Computed values

| Formula | System | Theory | Closest S-Cu approach [Å] | q_Bader(S solute) [e] | Increase in normal expansion over the pure, solute-free grain boundary [Å] |
|---|---|---|---|---|---|
| S at the Σ13 (510)[001] symmetric tilt grain boundary in fcc Cu | substituting for Cu, 3.07 solute atoms per nm² | r2SCAN | 2.28 | -0.78 | 0.03 |